Simulation summary

compound & symmetry & functional & structural energy difference relative to the Cmc21 form [meV atom⁻¹] \\
\hline
orthorhombic SnO & Pmn2_1 & rev-vdW-DF2 & -39.52 \\